Computed values

Calculations on rhombohedral Fr1 Pt2 S3 [R-3m] with r2SCAN+rVV10 shifted to the HSE06 gap yield a refractive index at 589 nm (across c) of 3.34 and a refractive index at 589 nm (along c) of 2.56.
Calculations on monoclinic Ni3 Sc3 Si1 [C2/m] with r2SCAN meta-GGA yield a resistivity times mean free path along worst axis of 39.7 ×10⁻¹⁶ Ω m².
With r2SCAN meta-GGA, we obtain for tetragonal N5 Ta1 Y4 [I4] a unscreened plasma energy of free electrons of 4.66 eV, a least unscreened plasma energy over polarisations of 4.46 eV, a lowest plasmon of 2.01 eV, a width of clear window above plasmon of 0.00 eV, a plasmonic quality −ε1/ε2 at 633 nm of 0.71 and a sunlight absorbed by an opaque piece of 46 %.
With r2SCAN+rVV10, we obtain for orthorhombic Cs3 O2 Tl1 [Pmmn] a mean Bader basin volume (Cs) of 37.0 Å³, a mean Bader basin volume (Tl) of 39.9 Å³ and a mean Bader basin volume (O) of 17.1 Å³.
Calculations on tetragonal Nb2 Ni1 Pd9 [P4/mmm] with r2SCAN meta-GGA yield a nearest neighbours (Nb–Pd) of 2.67 Å, a nearest neighbours (Pd–Pd) of 2.75 Å and a nearest neighbours (Ni–Pd) of 2.77 Å.
Calculations on Co4RhS8 [C2/m] with r2SCAN meta-GGA yield a formation energy of -0.46 eV per atom.
With r2SCAN meta-GGA, we obtain for PdAuZn5 [P4/mmm] a plasma frequency of 7.90 eV, a rms Fermi velocity of 11.6 ×10⁵ m/s, a resistivity times mean free path of 9.62 ×10⁻¹⁶ Ω m², a lowest plasma frequency of 6.55 eV, a highest plasma frequency of 8.50 eV and a resistivity times mean free path along best axis of 8.51 ×10⁻¹⁶ Ω m².
Calculations on triclinic Cl8 H2 Nb1 Tl1 [P-1] with r2SCAN+rVV10 shifted to the HSE06 gap yield a refractive index at long wavelengths of 2.03, an electronic permittivity of 4.13, a refractive index at 589 nm of 2.16, a birefringence at long wavelengths of 0.113, a birefringence at 589 nm of 0.146 and a Abbe number of 9.0.